Calculated properties

Task: estimate the RPBE result for the (11-20) surface of AlHf in #187 (10.7 Å thin film).
Answer: theoretical E_g 0.00 eV

Task: estimate the GGA-PBEsol result for the (100) surface of MnYSi in #129 (5.8 Å thin film).
Answer: E_vac − E_F 3.37 eV

Task: estimate the GGA-PBEsol result for a neutral strontium vacancy (VSr) (site 1 of 2) in TiNb2Sr3O9 in #164 (30-atom supercell, referenced to the pure elements).
Answer: energy of formation 3.14 eV

Task: estimate the optB88-vdW result for W substituting for Mo in Li2HfMoO6 in R3 (1 in 4) (remark: doubtful: it includes the strain energy of another functional's geometry).
Answer: ΔE_sub -1.20 eV

Q: What does GGA-PBE give for the (110) surface of rocksalt InN in #225 (6.7 Å thin film)?
A: The average nearest-neighbor distance is 2.234 angstrom, the slab thickness between the outermost nuclei is 4.886 angstrom and the shortest interatomic contact is 2.202 angstrom.

Q: What does DFT-LDA give for the (11-20) surface of Y3In2N5 in R-3m (3.4 Å film)?
A: The theoretical E_g is 0.58 eV.

Q: What does SevenNet-0 (machine-learned potential) give for the (100) surface of TiMoCo2Si2 in Pmn21 (3.6 Å film)?
A: The surface energy σ is 2.21 J m-2.

Q: What does GGA-PBEsol give for a gallium-on-aluminum substitution (GaAl) in AlW3C2 in #194 (16.7% Ga-doped)?
A: The DOS within ~0.4 eV of E_F is 0.603 states/eV per atom.

Task: estimate the DFT-LDA result for Ni3Pd in #59.
Answer: theoretical E_g 0.00 eV

Task: estimate the PBE0@PBE result for the (111) surface of Mg3P2 in Pn-3m (10.4 Å film).
Answer: theoretical E_g 2.73 eV
When bulk Mg3P2 (Ia-3) is measured, the band gap is 1.6 eV (approximate value).

Task: estimate the PET-OMat-S (machine-learned potential) result for an indium-on-cadmium substitution (InCd) in Pt3Cd in #221 (1 out of 8).
Answer: ΔE_sub -0.72 eV

Q: What does GGA-PBE give for the (010) surface of NbTaLi2O6 in #38 (10.0 Å thin film)?
A: The surface energy σ is 0.18 J m-2.

Task: estimate the GGA-PBE result for a nitrogen-on-carbon substitution (NC) (next to 1 Si) in Sn2Si3C2Ge3 in #1 (1 out of 6).
Answer: DOS within ~0.4 eV of E_F 0.159 states/eV per atom

Q: What does HSE06@PBE give for the (001) surface of diamond cubic Si in Fd-3m (14.9 Å film, hydrogen-capped)?
A: The VBM depth below vacuum is 5.24 eV.

Task: estimate the r2SCAN+D3(BJ) result for 3R-NbS2 in #160.
Answer: formation energy from the elements -1.27 eV atom⁻¹
Experiment gives NbS2 (phase not stated) a formation enthalpy of -356 kJ/mol (298.15 K).

Q: What does GGA-PBE give for FeMnSr2O6 in #225?
A: The DOS within ~0.4 eV of E_F is 0.351 states/eV per atom, the spin polarization ratio near the Fermi energy is 25.97 % and the highest spin moment of any atom is 2.929 Bohr magnetons.